Formula & Space group & Theory & Result \\
\hline
Ge14SbSe20 & R-3 & r2SCAN+rVV10 & mean density of states in a window of roughly ±0.4 eV centred on EF 0.381 states/eV per atom \\
LiAgMoO4 & I-4 & GGA-PBEsol & GH 10.08 GPa; isotropic Young's modulus in the Voigt–Reuss–Hill (VRH) scheme 27.82 GPa; elastic stiffness coefficient c11 46.07 GPa; elastic stiffness coefficient c12 27.99 GPa; elastic stiffness coefficient c13 39.22 GPa \\